DFT results

formula & symmetry & case & theory & remark & result \\
\hline
lithium strontium silver oxide LiSr$_{2}$AgO$_{4}$ & P4/mmm & - & r2SCAN+D3(BJ)-ATM & - & calculated largest eigenvalue gap in the neighborhood of the Fermi level 1.086 eV; calculated HOMO-LUMO gap 1.086 eV \\
uranium tungsten boride UWB$_{4}$ & Cmmm & neutral tungsten vacancy defect (VW), 24-site supercell, all Δμ = 0 relative to the elemental phases & DFT (LDA) & doubtful: it includes the strain energy of another functional's geometry & formation energy 2.44 eV \\
indium(III) chloride & - & two-dimensional crystal & HSE03 & - & calculated largest eigenvalue gap in the neighborhood of the Fermi level 5.122 eV; calculated HOMO-LUMO gap 5.122 eV \\
bismuth selenobromide & P3m1 & - & HLE17 & - & average electron effective mass 0.41 m_e \\